DFT results

Ni$_{3}$Ga (No. 139) by r²SCAN → magnetic moment per atom 0.20 μ_B/atom [experimental value: Ni3Ga (Pm-3m): saturation moment per atom = 0.029 μB (doped with 0.1 at.% Fe; printed per Fe atom, magnetization)]
CaLa4Y4 (P-1) by r²SCAN → magnetic moment per atom 0.00 μ_B/atom
MnPt$_{3}$Al$_{2}$ (No. 74) by r²SCAN → magnetic moment per atom 0.00 μ_B/atom
Hf5Fe4In (P4/mmm) by r²SCAN → magnetic moment per atom 0.00 μ_B/atom
LaEuGa$_{3}$O$_{7}$ (No. 35) by r²SCAN → magnetic moment per atom 0.58 μ_B/atom
Li4Co5SnO12 (C2/m) by r²SCAN+U → magnetic moment per atom 0.00 μ_B/atom
PbIn$_{2}$PaBr$_{8}$ (No. 10) by r²SCAN+rVV10 → magnetic moment per atom 0.08 μ_B/atom
FeMoO4 (C2) by r²SCAN+U → magnetic moment per atom 0.00 μ_B/atom
RbCu$_{4}$Br$_{7}$ (No. 31) by r²SCAN+rVV10 → magnetic moment per atom 0.17 μ_B/atom
Ti$_{4}$Pd (No. 139) by r²SCAN → magnetic moment per atom 0.00 μ_B/atom
Li$_{2}$NpPuBr$_{8}$ (No. 2) by r²SCAN+rVV10 → magnetic moment per atom 0.75 μ_B/atom
CsMn$_{2}$PuBr$_{8}$ (No. 148) by r²SCAN+U+rVV10 → magnetic moment per atom 0.00 μ_B/atom
V$_{4}$ZnSnC$_{2}$ (No. 187) by r²SCAN → magnetic moment per atom 0.00 μ_B/atom
Ti$_{3}$Ni$_{12}$Zn (No. 123) by r²SCAN → magnetic moment per atom 0.07 μ_B/atom
YTiCo$_{4}$ (No. 216) by r²SCAN → magnetic moment per atom 0.60 μ_B/atom
Ti5SiB2 (I4/mcm) by r²SCAN → magnetic moment per atom 0.52 μ_B/atom
Ti$_{4}$ZnSn (No. 12) by r²SCAN → magnetic moment per atom 0.00 μ_B/atom
Rb$_{4}$Ag$_{3}$F$_{10}$ (No. 139) by r²SCAN → magnetic moment per atom 0.04 μ_B/atom
PuReB$_{2}$ (No. 62) by r²SCAN → magnetic moment per atom 0.00 μ_B/atom
CuUCl$_{5}$ (No. 15) by r²SCAN+U → magnetic moment per atom 0.29 μ_B/atom
Na$_{2}$PuO$_{4}$ (No. 55) by r²SCAN+U → magnetic moment per atom 0.29 μ_B/atom
Rb2Np2PuTe6 (C2/m) by r²SCAN+rVV10 → magnetic moment per atom 1.09 μ_B/atom
CeHf$_{2}$MoO$_{8}$ (No. 65) by r²SCAN+U → magnetic moment per atom 0.00 μ_B/atom
MnInIBr2 (P21/m) by r²SCAN+U+rVV10 → magnetic moment per atom 0.00 μ_B/atom